Relaxed structures from a DFT study of N on O's site next to interstitial H in In2O3 (Ia-3)

They can include metastable forms and reference structures, such as a clean host or a free molecule. Learned potentials proposed many of the starting structures, and made any amorphous part.

A periodic cell (HIn64NO95), relaxed in HSE06:
161
Lattice="0 -10.157 -10.157 0 -10.157 10.157 -10.157 0 10.157" pbc="T T T"
In -2.194 -10.153 -7.618
O -0.97 -11.575 -6.423
O -1.417 -8.812 -6.049
In -2.534 -12.351 -5.082
O -1.421 -13.892 -4.107
O -3.647 -8.812 -4.111
O -4.083 -11.574 -3.75
O -1.326 -11.127 -3.661
O -0.967 -6.498 -3.734
In -2.195 -15.236 -2.54
In -2.857 -10.158 -2.538
In -2.194 -5.079 -2.539
In -0.01 -17.769 -2.188
In -5.053 -12.72 -2.203
H -5.786 -10.401 -2.244
N -6.29 -11.007 -1.593
O -3.737 -14.272 -1.418
O -1.325 -9.18 -1.42
O -4.085 -8.724 -1.353
O -0.965 -13.823 -1.346
O -0.973 -3.658 -1.342
O -1.424 -16.579 -0.968
O -3.585 -11.497 -0.967
O -1.419 -6.419 -0.971
In -5.083 -15.228 0.007
In -2.521 -13.041 0.002
In -7.635 -12.367 0.011
In -5.055 -10.168 0.025
In -2.536 -7.961 -0.004
In -5.08 -5.082 -0.001
In -0.005 -5.083 0.003
In -2.544 -2.886 0
In -0.009 -0.001 0.01
O -3.66 -16.576 0.969
O -1.401 -11.502 0.983
O -6.502 -8.81 0.99
O -3.659 -6.427 0.972
O -1.425 -1.347 0.973
O -0.974 -18.891 1.347
O -4.104 -13.81 1.343
O -6.074 -11.601 1.324
O -0.974 -8.735 1.344
O -4.111 -3.661 1.342
O -1.34 -14.267 1.422
O -8.818 -11.131 1.424
O -3.735 -9.19 1.424
O -6.423 -6.047 1.419
O -1.349 -4.11 1.421
In -5.083 -7.616 2.197
In -0.009 -2.544 2.2
In -2.883 -15.234 2.539
In -7.278 -10.156 2.539
In -2.192 -10.162 2.537
In -2.887 -5.081 2.539
In -5.083 -12.7 2.88
In -10.156 -7.616 2.885
In -0.002 -7.619 2.884
In -5.079 -2.541 2.884
O -3.733 -0.971 3.645
O -4.107 -16.655 3.732
O -1.342 -16.203 3.658
O -6.425 -14.265 3.656
O -9.19 -13.816 3.738
O -0.976 -11.582 3.738
O -3.739 -11.13 3.65
O -8.813 -9.186 3.657
O -6.048 -8.738 3.74
O -4.109 -6.501 3.734
O -1.345 -6.05 3.659
O -6.422 -4.107 3.658
O -3.66 -13.891 4.106
O -6.499 -11.501 4.097
O -1.425 -8.814 4.106
O -8.734 -6.422 4.108
O -3.656 -3.736 4.105
In -5.065 -20.305 5.062
In -2.535 -17.428 5.076
In -5.079 -15.232 5.075
In -7.617 -13.041 5.078
In -2.543 -12.353 5.079
In -10.152 -10.156 5.078
In -5.079 -10.158 5.077
In -0.011 -10.158 5.071
In -7.616 -7.964 5.08
In -2.54 -7.274 5.079
In -10.154 -5.078 5.078
In -5.078 -5.084 5.075
In -0.002 -5.078 5.081
In -7.612 -2.882 5.086
O -6.5 -16.566 6.044
O -1.422 -13.894 6.048
O -8.728 -11.501 6.048
O -3.658 -8.814 6.048
O -6.499 -6.429 6.05
O -6.049 -13.81 6.421
O -4.11 -11.579 6.419
O -9.182 -8.736 6.422
O -0.971 -6.5 6.423
O -6.041 -3.679 6.421
O -6.418 -19.315 6.468
O -3.731 -16.2 6.493
O -8.813 -14.266 6.499
O -1.348 -11.13 6.506
O -6.42 -9.191 6.501
O -3.733 -6.051 6.499
O -8.81 -4.108 6.501
In -5.068 -17.762 7.267
In -10.152 -12.697 7.274
In -0.005 -12.705 7.273
In -5.08 -7.617 7.273
In -7.273 -15.235 7.617
In -7.96 -10.158 7.619
In -2.888 -10.158 7.618
In -7.273 -5.078 7.618
In -5.08 -12.697 7.962
In -10.15 -7.616 7.961
O -8.811 -16.206 8.737
O -3.736 -14.268 8.735
O -6.421 -11.129 8.738
O -1.351 -9.192 8.739
O -8.812 -6.047 8.738
O -6.05 -16.66 8.811
O -9.184 -11.579 8.815
O -4.112 -8.735 8.812
O -6.047 -6.488 8.813
O -9.177 -1.445 8.836
O -8.768 -18.962 9.197
O -6.499 -13.893 9.186
O -3.66 -11.503 9.186
O -8.728 -8.812 9.186
O -6.517 -3.72 9.2
In -7.618 -17.437 10.158
In -10.152 -15.237 10.159
In -7.615 -12.352 10.158
In -10.15 -10.155 10.16
In -5.079 -10.157 10.157
In -2.544 -7.962 10.156
In -7.616 -7.271 10.157
O -8.734 -13.89 11.13
O -6.497 -8.811 11.122
O -8.749 -3.742 11.138
O -9.185 -16.656 11.502
O -6.047 -11.577 11.503
O -9.187 -6.503 11.502
O -8.806 -11.125 11.58
O -3.734 -9.185 11.574
O -6.425 -6.045 11.578
In -5.077 -7.614 12.346
In -10.15 -12.696 12.357
In -7.961 -15.235 12.697
In -7.27 -10.155 12.696
In -7.967 -5.082 12.7
O -8.813 -9.185 13.817
O -9.182 -13.813 13.895
O -6.047 -8.734 13.877
O -6.497 -11.499 14.271
O -8.74 -6.423 14.266
In -7.613 -7.957 15.228
O -8.764 -11.508 16.197
O -9.199 -8.734 16.579
In -8.031 -10.151 17.764

A periodic cell (HIn64NO95, charge +2), relaxed in HSE06:
161
Lattice="0 -10.157 -10.157 0 -10.157 10.157 -10.157 0 10.157" pbc="T T T"
In -2.176 -10.155 -7.618
O -0.951 -11.592 -6.407
O -1.415 -8.817 -6.05
In -2.516 -12.353 -5.067
In 0 -5.091 -5.068
In -5.025 -10.154 -5.006
O -1.414 -13.894 -4.082
O -3.637 -8.804 -4.084
O -4.079 -11.591 -3.718
O -0.968 -6.504 -3.734
O -1.326 -11.129 -3.632
In -2.198 -15.236 -2.532
In -2.882 -10.171 -2.522
In -2.191 -5.074 -2.541
In -5.086 -12.702 -2.192
In -0.002 -7.609 -2.19
O -3.74 -14.268 -1.424
O -6.427 -11.131 -1.438
O -1.361 -9.17 -1.43
O -0.97 -3.642 -1.351
O -0.969 -13.803 -1.334
O -4.111 -8.739 -1.334
O -1.409 -16.58 -0.994
O -3.676 -11.498 -0.964
O -1.425 -6.414 -0.972
In 0.001 -15.232 -0.019
In -2.573 -13.048 -0.007
In -7.623 -12.347 -0.01
In -5.1 -10.154 0.001
In -0.095 -10.161 -0.034
In -2.577 -7.938 -0.02
In -5.067 -5.086 0.001
In -2.529 -2.875 -0.002
O -3.653 -16.576 0.955
O -1.465 -11.504 0.963
O -6.525 -8.806 0.965
O -3.662 -6.408 0.985
O -1.417 -1.341 0.974
O -0.958 -18.887 1.327
O -4.129 -13.825 1.345
O -6.066 -11.571 1.338
O -1.002 -8.707 1.331
O -4.122 -3.628 1.34
O -1.374 -14.297 1.398
O -8.824 -11.123 1.405
O -3.753 -9.166 1.419
O -6.431 -6.033 1.415
O -1.351 -4.116 1.42
In -5.104 -7.611 2.202
In 0 -2.547 2.198
In -0.127 -12.785 2.252
In -2.899 -15.243 2.54
In -7.294 -10.155 2.537
In -2.245 -10.164 2.531
In -2.937 -5.033 2.534
In -0.254 -7.363 2.783
In -5.105 -12.695 2.873
In -10.155 -7.613 2.879
In -5.048 -2.563 2.919
O -4.11 -16.659 3.74
O -1.347 -16.203 3.654
O -6.437 -14.284 3.666
O -9.188 -13.88 3.742
O -1.097 -11.629 3.734
O -3.783 -11.116 3.652
O -8.824 -9.19 3.672
O -6.069 -8.736 3.735
O -4.115 -6.498 3.737
O -1.421 -5.935 3.717
O -6.428 -4.103 3.66
O -3.725 -0.948 3.661
O -3.676 -13.89 4.095
O -6.533 -11.508 4.105
O -1.332 -8.766 4.056
O -8.737 -6.425 4.101
O -3.661 -3.727 4.132
In -0.02 -10.245 4.997
In -2.525 -17.43 5.076
In -10.153 -15.229 5.119
In -5.06 -15.21 5.083
In -7.62 -13.041 5.091
In -2.59 -12.371 5.098
In -10.151 -10.155 5.097
In -5.104 -10.157 5.072
In -7.623 -7.961 5.083
In -2.557 -7.275 5.097
In -5.083 -5.087 5.092
In -7.609 -2.901 5.079
O -1.431 -13.897 6.05
O -3.648 -8.823 6.024
O -6.479 -16.52 6.078
O -8.734 -11.511 6.115
O -6.5 -6.425 6.053
O -6.043 -13.797 6.425
O -4.112 -11.565 6.422
O -0.954 -6.518 6.409
O -6.048 -3.662 6.424
O -6.397 -19.312 6.53
O -3.728 -16.2 6.495
O -8.807 -14.271 6.508
O -1.335 -11.127 6.474
O -6.418 -9.187 6.513
O -9.176 -8.741 6.451
O -3.729 -6.056 6.507
O -8.815 -4.108 6.503
In -5.038 -17.749 7.304
In -10.153 -12.692 7.304
In -0.004 -12.699 7.257
In -5.078 -7.619 7.27
In -7.261 -15.218 7.634
In -7.954 -10.143 7.646
In -2.862 -10.149 7.593
In -7.275 -5.083 7.618
In -10.148 -17.789 7.922
In -5.05 -12.7 7.951
O -8.81 -16.202 8.722
O -3.727 -14.263 8.744
O -6.412 -11.137 8.744
O -1.324 -9.183 8.71
O -8.81 -6.061 8.737
O -6.042 -16.653 8.82
O -4.076 -8.727 8.793
O -6.053 -6.513 8.816
O -9.184 -1.416 8.784
O -9.168 -11.582 8.932
O -8.733 -18.961 9.101
O -6.475 -13.909 9.179
O -3.642 -11.496 9.172
O -8.754 -8.836 9.24
O -6.509 -3.741 9.185
In -7.623 -17.428 10.142
In -7.57 -12.408 10.116
In -5.036 -10.145 10.107
In -2.518 -7.955 10.147
In -5.088 -5.079 10.146
In -10.153 -5.043 10.122
In -7.617 -7.281 10.15
O -8.765 -13.794 11.147
O -6.433 -8.813 11.116
O -8.738 -3.726 11.132
O -9.187 -16.622 11.489
O -6.089 -11.618 11.484
O -9.214 -6.466 11.482
O -3.737 -9.192 11.583
O -6.44 -6.066 11.57
O -9.092 -10.998 11.936
In -5.046 -7.576 12.335
H -9.28 -9.205 12.592
In -7.967 -15.228 12.698
In -6.896 -10.153 12.735
In -7.958 -5.083 12.683
N -8.959 -10.048 13.053
O -9.2 -13.826 13.902
O -6.081 -8.652 13.961
O -8.797 -6.608 14.198
O -6.396 -11.509 14.323
In -7.549 -7.869 15.339
O -8.73 -11.507 16.158
O -9.162 -8.775 16.403
In -7.957 -10.18 17.738
In -10.153 -10.16 20.293

A periodic cell (HIn64NO95, charge +3, net moment 1 μB), relaxed in HSE06:
161
Lattice="0 -10.157 -10.157 0 -10.157 10.157 -10.157 0 10.157" pbc="T T T"
In -2.179 -10.157 -7.611
In -0.001 -7.603 -7.271
O -0.954 -11.592 -6.403
O -1.428 -8.816 -6.047
In -2.517 -12.366 -5.073
In -0.002 -5.076 -5.063
In -5.033 -10.172 -5.02
O -1.414 -13.934 -4.092
O -3.679 -8.806 -4.089
O -4.089 -11.593 -3.722
O -0.969 -6.495 -3.741
O -1.335 -11.151 -3.636
In -2.203 -15.227 -2.538
In -2.891 -10.172 -2.534
In -2.192 -5.073 -2.536
In -5.068 -12.714 -2.186
In -0.001 -7.596 -2.205
In -0.032 -17.725 -2.069
O -1.374 -9.151 -1.466
O -3.735 -14.268 -1.424
O -6.39 -11.152 -1.411
O -0.963 -13.803 -1.34
O -4.127 -8.746 -1.338
O -0.971 -3.641 -1.336
O -1.443 -16.544 -0.97
O -3.658 -11.495 -0.96
O -1.426 -6.411 -0.974
In -0.115 -10.125 -0.069
In -2.567 -13.044 -0.008
In -7.611 -12.371 0.021
In -5.089 -10.159 0.018
In -2.588 -7.929 -0.03
In -5.063 -5.082 0.005
In -0.003 -5.058 -0.022
In -2.534 -2.876 0.006
In -0.001 -0.019 -0.006
O -3.646 -16.57 0.955
O -1.412 -11.508 0.95
O -6.541 -8.807 0.958
O -3.67 -6.409 0.981
O -1.422 -1.34 0.98
O -0.949 -18.88 1.324
O -4.124 -13.818 1.344
O -6.069 -11.57 1.348
O -1.034 -8.732 1.298
O -4.121 -3.63 1.342
O -1.38 -14.295 1.398
O -8.825 -11.125 1.41
O -3.766 -9.167 1.417
O -6.432 -6.023 1.422
O -1.35 -4.113 1.426
In -5.109 -7.608 2.202
In -0.005 -2.55 2.203
In -0.141 -12.796 2.26
In -2.903 -15.24 2.545
In -7.301 -10.15 2.545
In -2.265 -10.179 2.512
In -2.904 -5.059 2.537
In -0.141 -7.525 2.766
In -5.114 -12.697 2.877
In -5.056 -2.561 2.905
O -3.799 -11.117 3.649
O -4.112 -16.654 3.74
O -1.346 -16.194 3.655
O -6.441 -14.286 3.666
O -9.189 -13.88 3.738
O -1.153 -11.687 3.718
O -8.832 -9.179 3.673
O -6.074 -8.729 3.731
O -4.111 -6.495 3.73
O -1.366 -6.029 3.676
O -6.424 -4.085 3.668
O -3.734 -0.963 3.655
O -1.35 -8.818 4.047
O -3.682 -13.893 4.095
O -6.545 -11.505 4.111
O -8.737 -6.409 4.109
O -3.648 -3.737 4.121
In -0.052 -10.341 4.947
In -2.534 -17.427 5.078
In -5.053 -15.202 5.087
In -7.624 -13.044 5.088
In -2.617 -12.385 5.112
In -10.156 -10.154 5.099
In -5.112 -10.154 5.069
In -7.623 -7.951 5.083
In -2.558 -7.298 5.054
In -5.071 -5.079 5.086
In -0.001 -5.083 5.078
In -7.602 -2.873 5.091
O -3.648 -8.823 6.019
O -6.485 -6.414 6.047
O -6.458 -16.517 6.083
O -1.432 -13.89 6.063
O -8.74 -11.518 6.125
O -6.047 -13.795 6.424
O -4.113 -11.559 6.423
O -9.178 -8.741 6.444
O -0.866 -6.626 6.38
O -6.041 -3.652 6.422
O -6.487 -19.308 6.5
O -3.725 -16.202 6.501
O -8.814 -14.292 6.497
O -1.328 -11.129 6.482
O -6.417 -9.176 6.51
O -3.687 -6.064 6.488
O -8.809 -4.068 6.504
In -5.044 -17.746 7.31
In -10.15 -12.7 7.298
In -0.009 -12.698 7.284
In -5.07 -7.612 7.263
In -7.264 -15.217 7.628
In -7.952 -10.136 7.638
In -2.864 -10.142 7.59
In -7.272 -5.075 7.612
In -5.043 -12.704 7.945
O -3.73 -14.261 8.744
O -6.408 -11.14 8.724
O -1.322 -9.179 8.731
O -8.811 -6.052 8.723
O -6.052 -16.65 8.818
O -8.813 -16.175 8.763
O -4.072 -8.724 8.79
O -6.045 -6.507 8.808
O -9.169 -1.424 8.811
O -8.721 -18.956 9.032
O -9.172 -11.568 8.95
O -6.476 -13.92 9.172
O -3.639 -11.493 9.17
O -8.758 -8.831 9.23
O -6.504 -3.743 9.187
In -7.56 -12.415 10.08
In -5.039 -10.148 10.095
In -7.617 -7.271 10.137
In -5.086 -5.076 10.147
In -7.61 -17.414 10.155
In -10.152 -15.193 10.166
In -2.537 -7.964 10.166
O -6.431 -8.805 11.095
O -8.742 -3.736 11.137
O -8.766 -13.742 11.174
O -9.187 -16.605 11.494
O -6.131 -11.606 11.475
O -9.201 -6.488 11.47
O -3.739 -9.199 11.58
O -6.431 -6.064 11.566
O -9.164 -10.851 12.155
In -5.031 -7.566 12.318
In -7.959 -15.216 12.717
In -6.924 -10.108 12.7
In -7.958 -5.086 12.673
N -8.981 -10.003 13.203
O -9.194 -13.8 13.919
O -6.022 -8.664 13.931
O -8.76 -6.61 14.179
O -6.429 -11.483 14.297
In -7.452 -7.837 15.246
H -9.932 -7.898 15.928
O -8.713 -11.434 16.205
O -9.287 -8.603 16.16
In -7.898 -10.235 17.805

A periodic cell (HIn64NO95, charge +2), relaxed in HSE06:
161
Lattice="0 -10.157 -10.157 0 -10.157 10.157 -10.157 0 10.157" pbc="T T T"
In -2.173 -10.165 -7.613
O -0.948 -11.595 -6.409
O -1.425 -8.821 -6.049
In -2.514 -12.379 -5.079
In -5.033 -10.18 -5.04
O -1.405 -13.943 -4.103
O -3.673 -8.815 -4.093
O -4.087 -11.599 -3.728
O -0.961 -6.497 -3.749
O -1.333 -11.163 -3.645
In -2.196 -15.238 -2.548
In -2.88 -10.18 -2.533
In -2.183 -5.074 -2.54
In -5.062 -12.723 -2.19
In -0.004 -7.607 -2.205
In -0.03 -17.728 -2.072
O -1.36 -9.167 -1.466
O -3.727 -14.279 -1.424
O -6.395 -11.162 -1.413
O -0.962 -13.811 -1.346
O -4.129 -8.755 -1.345
O -0.964 -3.645 -1.338
O -1.44 -16.55 -0.963
O -3.664 -11.506 -0.968
O -1.431 -6.413 -0.984
In 0 -15.19 0.017
In -2.561 -13.047 -0.004
In -7.611 -12.383 0.018
In -5.096 -10.168 0.014
In -0.084 -10.106 -0.004
In -2.598 -7.934 -0.038
In -5.063 -5.081 0.005
In -0.003 -5.082 -0.012
In -2.532 -2.884 0.003
O -1.44 -11.509 0.949
O -3.643 -16.58 0.963
O -6.558 -8.814 0.955
O -3.678 -6.414 0.973
O -1.416 -1.346 0.976
O -0.94 -18.885 1.323
O -4.12 -13.826 1.343
O -6.073 -11.582 1.347
O -1.116 -8.713 1.28
O -4.112 -3.64 1.342
O -1.358 -14.274 1.412
O -8.823 -11.132 1.408
O -3.808 -9.18 1.418
O -6.437 -6.026 1.419
O -1.347 -4.116 1.423
In -0.086 -12.716 2.23
In -5.115 -7.613 2.197
In 0 -2.557 2.197
In -2.89 -15.238 2.541
In -7.3 -10.157 2.544
In -2.281 -10.17 2.513
In -2.871 -5.094 2.539
In -0.021 -7.705 2.777
In -5.112 -12.706 2.878
In -10.155 -7.606 2.886
In -5.056 -2.564 2.896
O -1.324 -6.096 3.649
O -4.106 -16.661 3.738
O -1.342 -16.2 3.652
O -6.438 -14.29 3.663
O -9.188 -13.874 3.733
O -1.137 -11.688 3.708
O -3.805 -11.131 3.651
O -8.832 -9.184 3.669
O -6.077 -8.734 3.731
O -4.113 -6.503 3.724
O -6.417 -4.098 3.667
O -3.722 -0.98 3.652
O -3.674 -13.898 4.097
O -6.547 -11.509 4.112
O -1.441 -8.859 4.078
O -8.735 -6.409 4.107
O -3.636 -3.753 4.11
In -0.009 -10.325 4.891
In -2.554 -7.315 5.037
In -2.531 -17.432 5.077
In -5.049 -15.21 5.082
In 0 -15.225 5.082
In -7.627 -13.055 5.084
In -2.598 -12.376 5.1
In -10.154 -10.162 5.096
In -5.112 -10.16 5.073
In -7.624 -7.956 5.084
In -5.065 -5.088 5.081
In -0.001 -5.11 5.05
In -7.596 -2.879 5.09
O -3.671 -8.824 6.036
O -6.485 -6.421 6.047
O -6.447 -16.533 6.08
O -1.429 -13.891 6.057
O -8.739 -11.525 6.12
O -6.044 -13.802 6.422
O -4.104 -11.568 6.422
O -9.183 -8.746 6.435
O -0.878 -6.621 6.391
O -6.036 -3.665 6.423
O -6.483 -19.318 6.499
O -3.718 -16.208 6.5
O -8.813 -14.303 6.49
O -1.314 -11.12 6.464
O -6.428 -9.185 6.509
O -3.686 -6.071 6.481
O -8.807 -4.071 6.499
In -5.044 -17.756 7.302
In -10.144 -12.709 7.296
In -0.012 -12.69 7.274
In -5.07 -7.621 7.267
In -7.263 -15.225 7.621
In -7.961 -10.141 7.642
In -2.859 -10.147 7.586
In -7.274 -5.083 7.613
In -5.041 -12.705 7.944
O -3.727 -14.264 8.738
O -6.401 -11.14 8.72
O -1.321 -9.184 8.732
O -8.812 -6.055 8.721
O -6.05 -16.655 8.816
O -8.813 -16.174 8.767
O -4.075 -8.734 8.8
O -6.043 -6.513 8.809
O -9.168 -1.428 8.811
O -9.172 -11.568 8.947
O -8.72 -18.961 9.032
O -6.475 -13.921 9.168
O -3.641 -11.496 9.176
O -8.75 -8.823 9.214
O -6.498 -3.75 9.186
In -7.555 -12.405 10.076
In -5.049 -10.154 10.119
In -7.613 -7.282 10.149
In -10.154 -0.023 10.148
In -7.613 -17.414 10.153
In -2.538 -7.971 10.166
In -5.08 -5.088 10.15
O -6.436 -8.818 11.112
O -8.74 -3.746 11.134
O -8.754 -13.739 11.166
O -9.188 -16.604 11.495
O -6.149 -11.602 11.49
O -9.193 -6.507 11.472
O -3.724 -9.206 11.581
O -6.42 -6.068 11.572
O -9.18 -10.704 12.062
In -5.038 -7.593 12.326
In -7.961 -15.211 12.714
In -7.063 -10.135 12.722
In -7.964 -5.105 12.677
N -9.054 -9.68 13.22
O -9.186 -13.787 13.906
O -6.012 -8.699 13.925
O -8.724 -6.572 14.206
O -6.428 -11.504 14.296
In -7.443 -7.856 15.226
H -9.93 -7.884 15.937
O -8.71 -11.44 16.206
O -9.283 -8.581 16.184
In -7.899 -10.238 17.798

A periodic cell (HIn64NO95, charge +3, net moment 1 μB), relaxed in HSE06:
161
Lattice="0 -10.157 -10.157 0 -10.157 10.157 -10.157 0 10.157" pbc="T T T"
In -2.193 -10.163 -7.612
In -0.004 -7.616 -7.275
O -0.973 -11.599 -6.405
O -1.427 -8.825 -6.047
In -2.521 -12.365 -5.065
In -0.003 -10.159 -5.062
In -0.003 -5.103 -5.061
In -5.03 -10.165 -4.972
O -1.418 -13.907 -4.085
O -3.649 -8.808 -4.079
O -4.085 -11.605 -3.709
O -0.974 -6.502 -3.733
O -1.333 -11.138 -3.631
In 0 -12.708 -2.872
In -2.2 -15.239 -2.527
In -2.9 -10.178 -2.531
In -2.197 -5.078 -2.537
In 0.001 -17.776 -2.199
In -5.085 -12.71 -2.176
O -1.391 -9.14 -1.48
O -3.739 -14.269 -1.419
O -6.418 -11.14 -1.425
O -0.967 -13.803 -1.328
O -4.123 -8.748 -1.327
O -0.976 -3.656 -1.338
O -1.415 -16.576 -0.979
O -1.426 -6.417 -0.968
O -3.653 -11.497 -0.946
In -0.169 -10.164 -0.148
In -0.002 -15.227 -0.012
In -2.568 -13.058 -0.003
In -7.623 -12.36 0.007
In -5.099 -10.16 0.015
In -2.595 -7.929 -0.022
In -5.07 -5.096 0.004
In -0.001 -5.059 -0.02
In -2.534 -2.885 0.007
In -0.003 -0.011 -0.008
O -3.652 -16.578 0.957
O -1.4 -11.528 0.988
O -6.526 -8.809 0.977
O -3.672 -6.415 0.992
O -1.426 -1.348 0.979
O -0.97 -18.891 1.336
O -4.121 -13.828 1.349
O -6.064 -11.578 1.346
O -1.023 -8.72 1.308
O -4.122 -3.644 1.344
O -1.378 -14.305 1.411
O -8.829 -11.138 1.415
O -3.752 -9.178 1.431
O -6.435 -6.031 1.425
O -1.353 -4.127 1.43
In -5.108 -7.618 2.211
In -0.007 -2.558 2.206
In -0.146 -12.82 2.285
In -2.903 -15.254 2.548
In -7.296 -10.163 2.543
In -2.224 -10.157 2.53
In -2.932 -5.051 2.54
In -0.243 -7.402 2.787
In -5.099 -12.701 2.877
In -5.05 -2.601 2.924
O -4.114 -16.662 3.745
O -1.349 -16.208 3.659
O -6.434 -14.293 3.664
O -9.19 -13.892 3.744
O -3.735 -11.131 3.66
O -8.828 -9.193 3.672
O -6.066 -8.746 3.742
O -4.117 -6.504 3.745
O -1.416 -5.968 3.714
O -6.437 -4.099 3.677
O -3.768 -0.955 3.659
O -0.996 -11.561 3.761
O -3.666 -13.892 4.098
O -6.514 -11.515 4.107
O -1.292 -8.786 4.075
O -8.739 -6.428 4.107
O -3.66 -3.74 4.138
In -2.53 -17.436 5.08
In -10.154 -15.244 5.118
In -5.06 -15.213 5.087
In -7.618 -13.048 5.085
In -2.582 -12.376 5.102
In -5.094 -10.163 5.071
In -7.623 -7.966 5.081
In -2.558 -7.268 5.106
In -5.088 -5.091 5.102
In -7.626 -2.901 5.1
In -0.115 -10.201 5.179
O -1.425 -13.896 6.05
O -3.632 -8.83 6.023
O -6.477 -16.528 6.084
O -8.737 -11.517 6.1
O -6.505 -6.426 6.056
O -6.046 -13.805 6.422
O -4.116 -11.569 6.421
O -9.177 -8.744 6.449
O -0.957 -6.524 6.419
O -6.054 -3.657 6.43
O -6.411 -19.318 6.537
O -3.729 -16.205 6.498
O -8.808 -14.282 6.504
O -1.374 -11.165 6.543
O -6.41 -9.189 6.514
O -3.734 -6.058 6.514
O -8.816 -4.107 6.51
In -5.042 -17.749 7.314
In 0 -12.725 7.287
In -5.08 -7.619 7.266
In -7.266 -15.231 7.63
In -2.892 -10.15 7.622
In -7.954 -10.145 7.628
In -7.271 -5.082 7.622
In -5.046 -12.716 7.941
In -10.153 -7.593 7.955
O -8.812 -16.196 8.739
O -3.73 -14.269 8.748
O -6.419 -11.146 8.734
O -1.332 -9.186 8.719
O -8.81 -6.058 8.738
O -6.049 -16.661 8.827
O -4.088 -8.725 8.8
O -6.049 -6.515 8.816
O -9.18 -1.423 8.794
O -9.178 -11.586 8.906
O -8.74 -18.963 9.124
O -6.476 -13.928 9.169
O -3.658 -11.507 9.181
O -8.767 -8.842 9.24
O -6.509 -3.746 9.194
In -7.572 -12.432 10.065
In -5.044 -10.151 10.091
In -7.61 -7.277 10.13
In -5.086 -5.079 10.149
In -7.624 -17.43 10.156
In -2.521 -7.959 10.156
O -6.438 -8.825 11.12
O -8.742 -3.744 11.138
O -8.78 -13.733 11.177
O -9.192 -16.604 11.499
O -6.11 -11.659 11.473
O -9.206 -6.504 11.484
O -3.762 -9.204 11.592
O -6.441 -6.073 11.565
O -9.126 -10.809 11.864
H -8.92 -8.959 12.04
In -5.044 -7.56 12.333
N -8.852 -9.789 12.644
In -7.965 -15.232 12.711
In -7.959 -5.095 12.687
In -6.734 -10.171 12.755
O -9.202 -13.831 13.914
O -6.084 -8.643 13.977
O -8.796 -6.626 14.2
O -6.428 -11.507 14.337
In -7.559 -7.868 15.358
O -8.754 -11.484 16.162
O -9.169 -8.758 16.448
In -7.95 -10.181 17.772
